Calculated properties

formula	symmetry	theory	remark	energy of mixing from Cu2Al3 and Rh2Al3 in the P-3m1 structure [meV/atom]
CuRhAl3	P3m1	DFT (LDA)	doubtful: it includes the strain energy of another functional's geometry	-101.7